First-principles data

When H(Se) in 2H-tungsten(IV) selenide is calculated with DD-RSH-CAM (remark: this method missed its lab check), the E(+/0) - E_VBM is 0.43 eV, the E_CBM - E(+/0) is 1.08 eV, the E(0/-) - E_VBM is 1.03 eV and the E_CBM - E(0/-) is 0.48 eV.

We ran HISS on B(Si)-Hᵢ in α-quartz silicon(IV) oxide (μ_tot(q = +1) = 1 μB, μ_tot(q = 0) = 0 μB) (remark: from an extrapolated curve; such values missed their lab check) and found that its Franck–Condon energy E_FC in final charge state +1, from the ground-state geometry of initial charge state 0 is 1.66 eV.

We ran hybrid DFT (HSE06) on Si(Ge)-Vac(Ge) in rutile germanium oxide in P4₂/mnm, No. 136 (in the energetically most favorable arrangement on its migration route) (remark: a rival form or path lies close; not checked against measurements) and found that its lowest principal value of the force dipole tensor at defect charge q = -4, Fermi level at the top of the valence band (positive when it dilates the crystal) is 3.7 eV, its middle of the three eigenvalues of the elastic dipole P, charge state q = -4, Fermi level pinned at the VBM, P > 0 for expansion is 8.6 eV and its most positive principal value of the elastic dipole tensor for charge state -4, Fermi level pinned at the VBM (positive for an expansive defect) is 13.2 eV.

When an isolated pair of neutral As atoms (lowest electronic state found, relative to the separate atoms) is calculated with scalar-relativistic r2SCAN (remark: not checked against measurements), the interaction energy at a separation of 0.6 Å is 973.9 eV, the interaction energy at a separation of 0.7 Å is 555.5 eV, the interaction energy at a separation of 0.8 Å is 314.6 eV, the interaction energy at a separation of 0.9 Å is 186.9 eV, the interaction energy at a separation of 1 Å is 115.6 eV and the interaction energy at a separation of 1.1 Å is 73.03 eV.

We ran DFT (r2SCAN) on one excess Cu atom in hydrogenated a-SiCN at 39 at.% H (in charge state +1, E_F = (E_VBM + E_CBM)/2, averaged over the most favourable site per cell) (remark: not checked against measurements; the glass is a bond-switching model; the glass settled further in some cells) and found that its dissolution energy relative to bulk Cu is 2.06 eV and its solution energy relative to an isolated Cu atom is -1.84 eV.

When Feᵢ in 3C-carborundum in F4̄3m, No. 216 is calculated with r2SCAN with HSE06 band edges + a polaron self-interaction correction (remark: a lower state may be missing; less sure for a partly filled d or f shell; a charge may not be stable), the E(2+/+) - E_VBM is 1.41 eV, the E_CBM - E(2+/+) is 0.82 eV, the E(+/0) - E_VBM is 1.45 eV and the E_CBM - E(+/0) is 0.78 eV.

When the gas-phase dissociation InMe2Ph⁺ → InMePh + CH3⁺ is calculated with ωB97M-V//ωB97X-D3(BJ) (remark: not checked against measurements), the reaction energy for dissociation at 0 K is 4.44 eV.

When the K + Hf system (two neutral atoms in free space) (collision: head-on, energy: CM frame, electronic state: lowest found) is calculated with scalar-relativistic CCSD(T) (remark: not checked against measurements; lacks spin-orbit coupling, which matters here), the distance of closest approach r_0 at E = 1 eV is 2.472 Å, the distance of closest approach r_0 at E = 3 eV is 2.095 Å, the distance of closest approach r_0 at E = 10 eV is 1.724 Å, the distance of closest approach r_0 at E = 30 eV is 1.412 Å and the distance of closest approach r_0 at E = 100 eV is 1.089 Å.

We ran ωB97M-V/C-PCM//B3LYP-D4 on the aqueous oxidation of the Si-As bond of SiH2(OH)-AsH2 (a cluster model of arsenic-doped silicon) by peracetic acid (3 further explicit waters, etchant at 1 mol/L, multistep oxidation) (remark: this method missed its lab check; B3LYP-D4 and ωB97M-V disagree, so the saddle may be misplaced) and found that its ΔG‡ at 25 °C (maximum rise in G from the reactants or any prior minimum) is 98.3 kJ/mol and its log10 of the Eyring rate constant per bond (s⁻¹) at 25 °C and 1 M etchant is -4.4.

We ran transition-state theory on optB88-vdW//r2SCAN+rVV10 on the reaction O-H* + AlMe3 → O-AlMe2* + CH4 (AlMe3 = trimethylaluminium) at a full inhibitor layer of bis(dimethylamino)dimethylsilane (bound by SiMe2(NMe2)2 + H* → SiC4H12N* + C2H7N; 1.8 per nm²) on amorphous Al₂O₃ film surface with an areal OH density of 7.2/nm² (1.11 nm² periodic slab, gas held at 10 Pa) (remark: not checked against measurements; one patch of a glass that a learned potential made; the slab has a lower form; with estimated vibrations) and found that its Arrhenius parameter E_a for the rate constant from the adsorbed state at 250 °C is 1.09 eV, its log10 k_fwd (k_fwd in s⁻¹, adsorbed reactant) at 250 °C is 2.6, its common logarithm of the rate coefficient for the reverse process (per second) at 250 °C is -8.3, its Arrhenius desorption energy E_des of the gaseous product, T = 250 °C is 0.17 eV, its 250 °C desorption rate constant of the gaseous product, as log10(k/s⁻¹) is 11.5 and its log10 of the reaction probability per surface collision at 250 °C is -1.3.

When CH₃C(C)O* + O* -> CH₂C(C)O* + OH* on Mo (110) is calculated with optB88-vdW//rev-vdW-DF2 (remark: not checked against measurements), the ΔE of reaction with adsorbates at infinite separation is 0.91 eV.

We ran r2SCAN on HSE06 geometries on Nb(Si) in elemental silicon (charge 0, spin 1/2, about D2d symmetry, nucleus: Si with 3 Si at 2.34 to 2.35 Å and 1 Nb at 2.51 Å, 2.51 Å from the atom with the most spin, mean of 4 alike) and found that its integrated spin magnetization in the atom's Voronoi volume is 0.018 electrons.